DFT results

When rhombohedral intermetallic Rh₂Co₅ (space group R-3m) is calculated with SevenNet-l3i5 (machine-learned potential), the Voigt–Reuss–Hill shear modulus is 92.21 GPa, the Young's modulus (Voigt–Reuss–Hill average) is 245.7 GPa, the elastic stiffness constant C11 is 407.5 GPa, the elastic stiffness constant C12 is 202.3 GPa, the elastic stiffness constant C13 is 137.8 GPa and the elastic stiffness constant C33 is 424.8 GPa.
We ran SevenNet-0 (machine-learned potential) on monoclinic intermetallic Co₂PdPtNi₈ (space group C2/m) and found that its Voigt–Reuss–Hill shear modulus is 66.44 GPa, its Young's modulus (Voigt–Reuss–Hill average) is 182.9 GPa, its frequency of the highest optical mode at Γ in the computed cell is 282.5 1/cm, its mixing enthalpy with respect to Cmmm CoPdNi₄ and Cmmm CoPtNi₄ is -1.946 meV atom⁻¹, its polycrystalline Poisson's ratio ν (Hill average) is 0.377 and its aggregate compressional wave velocity VP is 5.643 km s⁻¹.
We ran PET-OMAD-S (machine-learned potential) on monoclinic Zr₃Si₂Ge (space group C2/c) and found that its Voigt–Reuss–Hill shear modulus is 81.55 GPa, its Young's modulus (Voigt–Reuss–Hill average) is 202.5 GPa, its frequency of the highest optical mode at Γ in the computed cell is 381.9 1/cm, its mixing enthalpy with respect to Cmcm ZrSi and Cmcm ZrGe is 6.717 meV atom⁻¹, its polycrystalline Poisson's ratio ν (Hill average) is 0.241 and its aggregate compressional wave velocity VP is 6.154 km s⁻¹.
When tetragonal intermetallic Pd₂Ag₂Al (space group I4/mmm) is calculated with EAM (force field) (remark: doubtful: it relaxed to a cell whose proportions differ from the given one's by over 8%), the Voigt–Reuss–Hill shear modulus is 39.54 GPa, the Young's modulus (Voigt–Reuss–Hill average) is 107.4 GPa, the elastic stiffness constant C11 is 201.4 GPa, the elastic stiffness constant C12 is 80.37 GPa, the elastic stiffness constant C13 is 106.6 GPa and the elastic stiffness constant C33 is 146.8 GPa.
We ran MACE-MPA-0 (machine-learned potential) on Ca2Ir2GaGe (space group P4mm) and found that its Voigt–Reuss–Hill shear modulus is 35.95 GPa, its Young's modulus (Voigt–Reuss–Hill average) is 90.97 GPa, its elastic stiffness constant C11 is 133.8 GPa, its elastic stiffness constant C12 is 44.30 GPa, its elastic stiffness constant C13 is 41.12 GPa and its elastic stiffness constant C33 is 79.62 GPa.
When rhombohedral cesium rubidium gold arsenide CsRb₂Au₃As₂ (space group R-3m) is calculated with PET-OMat-S (machine-learned potential), the Voigt–Reuss–Hill shear modulus is 4.84 GPa, the Young's modulus (Voigt–Reuss–Hill average) is 13.26 GPa, the elastic stiffness constant C11 is 21.62 GPa, the elastic stiffness constant C12 is 9.52 GPa, the elastic stiffness constant C13 is 14.90 GPa and the elastic stiffness constant C33 is 42.18 GPa.
We ran MACE-MPA-0 (machine-learned potential) on monoclinic intermetallic Nb₈Ni₃Pt (space group C2/m) and found that its Voigt–Reuss–Hill shear modulus is 40.15 GPa, its Young's modulus (Voigt–Reuss–Hill average) is 112.6 GPa, its frequency of the highest optical mode at Γ in the computed cell is 217.4 1/cm, its mixing enthalpy with respect to Fmmm Nb₂Pt and Fmmm Nb₂Ni is -0.404 meV atom⁻¹, its polycrystalline Poisson's ratio ν (Hill average) is 0.402 and its aggregate compressional wave velocity VP is 5.058 km s⁻¹.
When orthorhombic Sr₃GeO (space group Imma) is calculated with MACE-MPA-0 (machine-learned potential), the Voigt–Reuss–Hill shear modulus is 28.35 GPa, the Young's modulus (Voigt–Reuss–Hill average) is 70.97 GPa, the polycrystalline Poisson's ratio ν (Hill average) is 0.252, the aggregate compressional wave velocity VP is 4.346 km s⁻¹, the isotropic aggregate VS is 2.503 km s⁻¹ and the ΘD (elastic) is 280.0 K.
When orthorhombic potassium silver oxide KAgO₂ (space group Cmcm) is calculated with PBEsol, the Voigt–Reuss–Hill shear modulus is 15.62 GPa, the Young's modulus (Voigt–Reuss–Hill average) is 40.55 GPa, the polycrystalline Poisson's ratio ν (Hill average) is 0.298, the aggregate compressional wave velocity VP is 3.699 km s⁻¹, the isotropic aggregate VS is 1.986 km s⁻¹ and the ΘD (elastic) is 248.5 K.
We ran PET-OMat-S (machine-learned potential) on K6AsBi (space group P-6m2) and found that its Voigt–Reuss–Hill shear modulus is 5.26 GPa, its Young's modulus (Voigt–Reuss–Hill average) is 13.58 GPa, its elastic stiffness constant C11 is 19.07 GPa, its elastic stiffness constant C12 is 10.53 GPa, its elastic stiffness constant C13 is 3.43 GPa and its elastic stiffness constant C33 is 24.70 GPa.
When monoclinic ordered Ge₂Sb₂S₂.₅Te₂.₅ (space group Cm) is calculated with rVV10, the Voigt–Reuss–Hill shear modulus is 13.25 GPa, the Young's modulus (Voigt–Reuss–Hill average) is 34.89 GPa and the polycrystalline Poisson's ratio ν (Hill average) is 0.317.
We ran PBEsol on orthorhombic manganese zirconium tungsten oxide Mn₂ZrWO₈ (space group Cmmm) (remark: not the ground state) and found that its Voigt–Reuss–Hill shear modulus is 73.66 GPa, its Young's modulus (Voigt–Reuss–Hill average) is 189.6 GPa, its largest local magnetic moment (spin contribution) is 3.304 μB, its polycrystalline Poisson's ratio ν (Hill average) is 0.287, its aggregate compressional wave velocity VP is 6.268 km s⁻¹ and its isotropic aggregate VS is 3.426 km s⁻¹.
We ran SevenNet-0 (machine-learned potential) on Mg4HgPbSe4Te2 (space group Cm) and found that its Voigt–Reuss–Hill shear modulus is 11.30 GPa, its Young's modulus (Voigt–Reuss–Hill average) is 30.76 GPa, its frequency of the highest optical mode at Γ in the computed cell is 266.8 1/cm, its mixing enthalpy with respect to Cmc21 Mg₂PbSe₂Te and Cmc21 Mg₂HgSe₂Te is 7.547 meV atom⁻¹, its polycrystalline Poisson's ratio ν (Hill average) is 0.361 and its aggregate compressional wave velocity VP is 3.320 km s⁻¹.
We ran PET-MAD-S 1.6 (machine-learned potential) on Sc4C2Bi (space group R-3m) and found that its Voigt–Reuss–Hill shear modulus is 48.02 GPa, its Young's modulus (Voigt–Reuss–Hill average) is 116.5 GPa, its elastic stiffness constant C11 is 151.0 GPa, its elastic stiffness constant C12 is 34.99 GPa, its elastic stiffness constant C13 is 21.89 GPa and its elastic stiffness constant C33 is 150.7 GPa.
We ran PET-OMat-S (machine-learned potential) on rhombohedral intermetallic Sc₄NiCu₂Ga (space group R-3m) and found that its Voigt–Reuss–Hill shear modulus is 39.07 GPa, its Young's modulus (Voigt–Reuss–Hill average) is 102.3 GPa, its elastic stiffness constant C11 is 147.2 GPa, its elastic stiffness constant C12 is 70.23 GPa, its elastic stiffness constant C13 is 50.82 GPa and its elastic stiffness constant C33 is 164.8 GPa.
We ran PET-OMAD-S (machine-learned potential) on monoclinic Sn₃Si₂C (space group Cm) and found that its Voigt–Reuss–Hill shear modulus is 26.11 GPa, its Young's modulus (Voigt–Reuss–Hill average) is 69.03 GPa, its frequency of the highest optical mode at Γ in the computed cell is 798.7 1/cm, its polycrystalline Poisson's ratio ν (Hill average) is 0.322, its aggregate compressional wave velocity VP is 4.231 km s⁻¹ and its isotropic aggregate VS is 2.167 km s⁻¹.